DFT results

LAK on r²SCAN geometries run on InGaZnO4 (amorphous), O atom (bonded to 2 In, 1 Ga and 1 Zn; 3.96 Å from the defect) at interstitial H (charge -1; as H on metal; nearest metals In at 1.9 Å, In at 1.9 Å, Ga at 2.8 Å, Ga at 2.8 Å and Zn at 3.2 Å) (remark: such values missed their lab check; a learned potential made the glass; usually not the lowest form at this charge; includes a lasting rearrangement of the glass) finished: oxygen-17 quadrupolar coupling C_Q = -3.32 MHz